DFT results

4H-SiC (P63mc), W on Si's site, 4H polytype, charge -1, spin 3/2, on the hexagonal site of Si, about C3v symmetry, nucleus: Si with 4 C at 1.85 to 1.90 Å, 3.13 Å from the atom with the most spin, mean of 3 alike by HSE06 → Voronoi atomic spin population ρ 0.035 electrons, spin-up minus spin-down s occupation in the atom's PAW sphere 0.003 electrons, integrated p spin density inside the atomic PAW sphere 0.008 electrons, d contribution to the site's PAW-sphere spin magnetisation 0.006 electrons
(100) face of β-ZrF4, reaction Zr* + 4 F* + 2 CO(g) → Zr vacancy + ZrF4(CO)2(g) at a top Zr atom (originally bonded to 6 F), 1.54 nm² surface cell by ωB97M-V//r2SCAN+rVV10 (remark: not checked against measurements) → overall reaction energy per removed atom 2.95 eV
thermal atomic layer deposition of Mo on Mo(110) using MoCl5 and 1,3-cyclohexadiene, doses: 10 Pa for 2 s then 100 Pa for 10 s, with 5 s purges, chd: 1,3-cyclohexadiene by a mean-field microkinetic model on r2SCAN+rVV10//rev-vdW-DF2 (worse than guessing on published processes) (remark: this model missed its lab check; no growth of Mo, with solid MoCl2 favoured; that may be false, as this functional puts deposition too far uphill) → net growth per cycle (GPC) of Mo at 100 °C 0.00 atoms/nm², net growth per cycle (GPC) of Mo at 200 °C 0.00 atoms/nm², net growth per cycle (GPC) of Mo at 300 °C 0.00 atoms/nm², net growth per cycle (GPC) of Mo at 400 °C 0.00 atoms/nm²
clean (0001) facet of Ru, HfCl4 adsorbed on a full inhibitor layer of N,N-dimethylaniline (bound by PhNMe2 → C8H10N* + ½ H2; 1.9 per nm²), less one molecule per cell,, 1.57 nm² supercell by rev-vdW-DF2//r2SCAN+rVV10 (remark: not checked against measurements) → E_ads of the molecule (negative = bound) -2.79 eV
bixbyite In2O3 (Ia-3), interstitial B, charge +3 by HSE06 → distance between B and its 2nd closest neighboring In atom 2.70 angstrom, bond-stretching force constant between boron and its 2nd closest indium atom 4.9 eV/Å²
clean W(110) single-crystal surface, ordered monolayer of the alkyne C14H26 (R-C≡CH → RCC* + ½ H2, R = dodecyl), grafting density 3.54 molecules/nm², 1 per simulation cell by rev-vdW-DF2 (remark: not checked against measurements) → SAM formation energy per molecule vs the unfunctionalized surface and gas-phase precursor (negative if exothermic) -4.80 eV, areal reaction energy ΔE/A (uncoated surface and gas as reference, ΔE < 0 favorable) -17.0 eV/nm², work function of the bare surface 5.07 eV
third transition state in the aqueous cleavage of the Si-N bond of Si(NH2)3-NHSiF3 (a cluster model of silicon nitride) by acid hydrolysis with H3O⁺, 3 further explicit waters, etchant at 1 mol/L, associative path; at this point: Si-O forms by B3LYP-D4/C-PCM → Si–N distance to the leaving group 1.752 angstrom, modulus of the imaginary frequency ω_i 83 cm-1, forming Si–O bond distance 2.821 angstrom, angle θ between the incipient bond and the bond to the leaving group (LG) 178 deg
amorphous SiO2 with a surface OH density of 4.1 nm⁻², F atom (bonded to O of the surface) of reacted F2 (split into F (on Si) and FHO (with OH from the slab, with no bond to the surface)), areal coverage of 0.69 per square nanometer by r2SCAN+rVV10 (remark: one small patch, and a learned potential made the glass; the surface is metastable, as it has a lower form; other products may be lower) → F–O bond length to the surface 1.43 angstrom, height along the surface normal, measured from the adsorbate-free slab's topmost heavy atom -1.3 angstrom
the fourth intermediate in the aqueous oxidation of the Ge-Te bond of GeH2(OH)-TeGeH3 (a cluster model of GeTe) by H2O2, 3 further explicit waters, etchant at 1 mol/L, multistep oxidation; at this point: with the bond whole after the oxidant has split by B3LYP-D4/C-PCM → Ge–Te distance to the leaving group 2.644 angstrom
Zn in place of one Ta atom 4.6 Å below the Ta(110) surface by r2SCAN+rVV10 on rescaled rev-vdW-DF2 geometries (remark: the same calculation in rev-vdW-DF2 missed its lab check on pure metals) → reaction energy ΔE for host + Zn(s) → Zn-substituted host + Ta(s) 0.35 eV
alpha-AlF3 (R-3c, #167), Cu(Al) by DD-RSH-CAM (remark: this method missed its lab check on levels) → ZPL (e⁻ capture at q = 0) 8.31 eV, relaxation energy for electron capture in charge state 0 1.90 eV, average phonon energy for electron capture in charge state 0 91 meV, lower limit on the Huang–Rhys factor for electron capture by a center of charge 0 21.0, classical barrier for electron capture by multiphonon emission at a center of charge 0 5.39 eV, peak photon energy emitted if electron capture by the 0 charge state is radiative 6.40 eV
a-In-Ga-O (cation ratio In:Ga = 3:1), In atom (bonded to 6 O; 3.83 Å from the defect) at an O vacancy holding two H (charge 0; as two H on metals; the missing O was bonded to 2 In and 2 Ga; nearest metals Ga at 2.1 Å, In at 2.1 Å, Ga at 2.2 Å, In at 2.5 Å and Ga at 3.3 Å) by r2SCAN (remark: not checked against measurements; a learned potential made the glass; with the core hole its sign may differ) → initial-state In 1s core-level binding energy shift relative to the In average in the defect-free film -0.50 eV, change in the atom's initial-state In 1s binding energy on introducing the defect 0.05 eV